Rb₂NaNpO₄ in #10 was studied in r²SCAN, where its electron effective mass for density of states calculations equals 16 m_e, its effective DOS Nc (T = 300 K) equals 1.5e+21 cm⁻³, its splitting between the lowest CB and the next like-spin CB equals 0.04 eV, its spin splitting between the conduction band edges equals 0.39 eV, its hole mass equals 19 m_e and its density of states effective mass of holes equals 14 m_e.

Within r2SCAN+rVV10, EuI2 in Pbca is found to have an electron effective mass for density of states calculations of 1.7 m_e, an effective DOS Nc (T = 300 K) of 5.4e+19 cm⁻³, a splitting between the lowest CB and the next like-spin CB of 0.00 eV, a spin splitting between the conduction band edges of 0.56 eV, a density of states effective mass of holes of 29 m_e and a Nv at 300 K of 3.9e+21 cm⁻³.